{"formula": "Ba2ScTaO6", "sg": "Pmm2", "xc": "PBEsol", "D_calc [g/cc]": 7.167, "average distance from each atom to its closest neighbor [Å]": 2.155, "unit-cell edge length a [Å]": 4.083, "unit cell dimension b [Å]": 8.274, "cell length c [Å]": 4.091, "avg. NN distance at the Sc site (5 neighbors) [Å]": 2.073}
{"formula": "MoTa2W5", "sg": "Pm", "xc": "r2SCAN", "D_calc [g/cc]": 17.55, "average distance from each atom to its closest neighbor [Å]": 2.755, "unit-cell edge length a [Å]": 5.530, "unit cell dimension b [Å]": 4.504, "cell length c [Å]": 5.551, "angle between the a and c axes of the conventional cell [°]": 109.5}
{"formula": "ZrCrCu", "sg": "P4/nmm", "xc": "r2SCAN", "remark": "not the ground state; doubtful", "D_calc [g/cc]": 7.512, "average distance from each atom to its closest neighbor [Å]": 2.601, "unit-cell edge length a [Å]": 2.963, "cell length c [Å]": 10.41, "avg. NN distance at the Cr site (8 neighbors) [Å]": 2.475}
{"formula": "Na5AgAs2", "sg": "R-3m", "xc": "PBEsol", "D_calc [g/cc]": 3.309, "average distance from each atom to its closest neighbor [Å]": 2.832, "unit-cell edge length a [Å]": 5.029, "cell length c [Å]": 25.62, "d_avg (Na site to first-shell neighbours) [Å]": 3.285}
{"formula": "MnPt3", "sg": "P4/mmm", "xc": "PBEsol", "remark": "not the ground state", "D_calc [g/cc]": 18.34, "average distance from each atom to its closest neighbor [Å]": 2.674, "unit-cell edge length a [Å]": 2.763, "cell length c [Å]": 7.592, "avg. NN distance at the Mn site (12 neighbors) [Å]": 2.684}
{"formula": "rock salt zinc telluride", "xc": "PBEsol", "D_calc [g/cc]": 7.091, "average distance from each atom to its closest neighbor [Å]": 2.827, "unit-cell edge length a [Å]": 5.654, "avg. NN distance at the Zn site (6 neighbors) [Å]": 2.827, "experimental value": "ZnTe (F-43m): density = 5.65 g/cm³"}
{"formula": "CoIn2PbO6", "sg": "R3", "xc": "r2SCAN", "D_calc [g/cc]": 7.827, "average distance from each atom to its closest neighbor [Å]": 2.104, "unit-cell edge length a [Å]": 5.484, "cell length c [Å]": 14.46, "avg. NN distance at the Pb site (6 neighbors) [Å]": 2.224}
{"formula": "LaFeO3", "sg": "Imma", "xc": "r2SCAN", "D_calc [g/cc]": 6.596, "average distance from each atom to its closest neighbor [Å]": 2.082, "unit-cell edge length a [Å]": 5.538, "unit cell dimension b [Å]": 7.872, "cell length c [Å]": 5.608, "min. NN distance for Fe [Å]": 2.006, "experimental value": "LaFeO3 (orthorhombic, Pnma): density = 6.63 g/cm³"}
{"formula": "Pd2GeSi", "sg": "Pmc21", "xc": "r2SCAN", "D_calc [g/cc]": 8.407, "average distance from each atom to its closest neighbor [Å]": 2.460, "unit-cell edge length a [Å]": 3.527, "unit cell dimension b [Å]": 6.215, "cell length c [Å]": 5.652, "avg. NN distance at the Pd site (10 neighbors) [Å]": 2.704}
{"formula": "full-Heusler VFe2Al", "case": "under biaxial strain of +0.5% in the (001) plane", "xc": "r2SCAN", "D_calc [g/cc]": 6.904, "average distance from each atom to its closest neighbor [Å]": 2.456, "minimum first-shell coordination distance d_min of Fe [Å]": 2.456, "first-shell Fe bond distance (max.) [Å]": 2.456, "lattice strain Δd/d_0 of the (001) planes [%]": -0.274}
{"formula": "Zn2Pt3", "sg": "R-3m", "xc": "r2SCAN", "D_calc [g/cc]": 16.06, "average distance from each atom to its closest neighbor [Å]": 2.652, "unit-cell edge length a [Å]": 2.785, "cell length c [Å]": 33.05, "avg. NN distance at the Zn site (12 neighbors) [Å]": 2.721}
{"formula": "CsCl-type PdCu", "xc": "r2SCAN", "remark": "doubtful", "D_calc [g/cc]": 10.66}
{"formula": "Ge2Ga2Se5", "sg": "P-3m1", "xc": "r²SCAN+rVV10", "D_calc [g/cc]": 5.744, "average distance from each atom to its closest neighbor [Å]": 2.629, "unit-cell edge length a [Å]": 3.802, "cell length c [Å]": 15.69, "d_avg (Se site to first-shell neighbours) [Å]": 2.704}
{"formula": "NdPt2Si2", "sg": "I4/mmm", "xc": "PBEsol", "D_calc [g/cc]": 11.46, "average distance from each atom to its closest neighbor [Å]": 2.558, "unit-cell edge length a [Å]": 4.100, "cell length c [Å]": 10.19, "avg. NN distance at the Nd site (16 neighbors) [Å]": 3.200}
{"formula": "Mn4GaSi3", "sg": "R3", "xc": "r2SCAN", "D_calc [g/cc]": 6.249, "average distance from each atom to its closest neighbor [Å]": 2.372, "unit-cell edge length a [Å]": 6.501, "cell length c [Å]": 8.141, "avg. NN distance at the Si site (13 neighbors) [Å]": 2.657}
{"formula": "NbIrNiAl", "sg": "P42/mmc", "xc": "r2SCAN", "D_calc [g/cc]": 10.77, "average distance from each atom to its closest neighbor [Å]": 2.655, "unit-cell edge length a [Å]": 4.492, "cell length c [Å]": 5.666, "avg. NN distance at the Ni site (14 neighbors) [Å]": 2.829}
{"formula": "ZrPtGa", "sg": "P-62m", "xc": "r2SCAN", "D_calc [g/cc]": 11.19, "average distance from each atom to its closest neighbor [Å]": 2.692, "unit-cell edge length a [Å]": 7.126, "cell length c [Å]": 3.603, "d_avg (Pt site to first-shell neighbours) [Å]": 2.731}
{"formula": "GaAlAsSb", "sg": "P3m1", "xc": "r2SCAN", "D_calc [g/cc]": 4.660, "average distance from each atom to its closest neighbor [Å]": 2.523, "unit-cell edge length a [Å]": 4.183, "cell length c [Å]": 6.900, "avg. NN distance at the As site (4 neighbors) [Å]": 2.520}
{"formula": "SrBiCuS2Se", "sg": "Cmcm", "xc": "r2SCAN", "D_calc [g/cc]": 5.789, "average distance from each atom to its closest neighbor [Å]": 2.578, "unit-cell edge length a [Å]": 4.042, "unit cell dimension b [Å]": 13.27, "cell length c [Å]": 10.77, "avg. NN distance at the Bi site (6 neighbors) [Å]": 2.858}
{"formula": "Ir4Au5Ni", "sg": "P4/mmm", "xc": "r2SCAN", "D_calc [g/cc]": 19.37, "average distance from each atom to its closest neighbor [Å]": 2.763, "unit-cell edge length a [Å]": 2.806, "avg. NN distance at the Au site (12 neighbors) [Å]": 2.801}
{"formula": "Ni4Au3In3", "sg": "P2/m", "xc": "r2SCAN", "D_calc [g/cc]": 11.68, "average distance from each atom to its closest neighbor [Å]": 2.592, "unit-cell edge length a [Å]": 5.235, "unit cell dimension b [Å]": 4.114, "cell length c [Å]": 7.759, "angle between the a and c axes of the conventional cell [°]": 95.26}
{"formula": "TiAl2", "sg": "Cmcm", "xc": "r2SCAN", "D_calc [g/cc]": 3.531, "average distance from each atom to its closest neighbor [Å]": 2.732, "unit-cell edge length a [Å]": 3.950, "unit cell dimension b [Å]": 12.86, "cell length c [Å]": 3.773, "d_avg (Al site to first-shell neighbours) [Å]": 2.817, "experimental value": "TiAl2 (I41/amd): density = 3.512 g/cm³ (X-ray density)"}
{"formula": "NiCuAsO", "sg": "P4/nmm", "xc": "r2SCAN", "D_calc [g/cc]": 5.783, "average distance from each atom to its closest neighbor [Å]": 2.124, "unit-cell edge length a [Å]": 3.798, "cell length c [Å]": 8.489, "avg. NN distance at the Ni site (8 neighbors) [Å]": 2.495}
{"formula": "Ta6PdSn", "sg": "P3", "xc": "r2SCAN", "D_calc [g/cc]": 15.21, "average distance from each atom to its closest neighbor [Å]": 2.664, "unit-cell edge length a [Å]": 7.412, "cell length c [Å]": 9.021, "d_avg (Ta site to first-shell neighbours) [Å]": 3.009}
{"formula": "Cs4CrGeBr12", "sg": "R-3m", "xc": "PBEsol", "D_calc [g/cc]": 4.533, "average distance from each atom to its closest neighbor [Å]": 2.751, "unit-cell edge length a [Å]": 7.475, "cell length c [Å]": 36.68, "avg. NN distance at the Ge site (6 neighbors) [Å]": 2.493}
{"formula": "LaY2Co2B2C3", "sg": "I4/mmm", "xc": "PBEsol", "D_calc [g/cc]": 6.217, "average distance from each atom to its closest neighbor [Å]": 2.024, "unit-cell edge length a [Å]": 3.540, "cell length c [Å]": 20.99, "d_avg (C site to first-shell neighbours) [Å]": 2.314}
{"formula": "TiMo4Ge3", "sg": "I4/mmm", "xc": "r2SCAN", "D_calc [g/cc]": 8.866, "average distance from each atom to its closest neighbor [Å]": 2.644, "unit-cell edge length a [Å]": 4.555, "cell length c [Å]": 11.73, "avg. NN distance at the Mo site (8 neighbors) [Å]": 2.694}
{"formula": "C4H11NO2Te", "sg": "Pmn21", "xc": "HSE06+D3", "D_calc [g/cc]": 2.151, "average distance from each atom to its closest neighbor [Å]": 1.216, "unit-cell edge length a [Å]": 7.975, "unit cell dimension b [Å]": 6.941, "cell length c [Å]": 6.492, "avg. NN distance at the Te site (4 neighbors) [Å]": 1.938}
{"formula": "CsZn4Bi2As", "sg": "P4/mmm", "xc": "PBEsol", "D_calc [g/cc]": 6.954, "average distance from each atom to its closest neighbor [Å]": 2.831, "unit-cell edge length a [Å]": 4.441, "cell length c [Å]": 10.74, "avg. NN distance at the Bi site (4 neighbors) [Å]": 2.746}
{"formula": "Li3CdSc8Ni4", "sg": "I4/mmm", "xc": "r2SCAN", "D_calc [g/cc]": 4.033, "average distance from each atom to its closest neighbor [Å]": 2.805, "unit-cell edge length a [Å]": 6.374, "cell length c [Å]": 14.75, "avg. NN distance at the Cd site (14 neighbors) [Å]": 3.229}
{"formula": "SnCd5SeTe5", "sg": "Cm", "xc": "r2SCAN", "D_calc [g/cc]": 6.938, "average distance from each atom to its closest neighbor [Å]": 2.976, "unit-cell edge length a [Å]": 22.23, "unit cell dimension b [Å]": 4.295, "cell length c [Å]": 7.434, "angle between the a and c axes of the conventional cell [°]": 109.5}
{"formula": "InB4P4Sb", "sg": "R3m", "xc": "r2SCAN", "D_calc [g/cc]": 4.313, "average distance from each atom to its closest neighbor [Å]": 2.098, "unit-cell edge length a [Å]": 3.245, "cell length c [Å]": 51.14, "avg. NN distance at the B site (4 neighbors) [Å]": 2.018}